Task: estimate the r²SCAN result for Mn at the Σ7 (111) twist grain boundary in fcc Cu (boundary loaded with 0.86 solute atoms per nm²) (remark: this method missed its lab check).
Answer: energy change on moving the solute from its most stable bulk Cu site to the most stable segregation site (negative if bound) -0.06 eV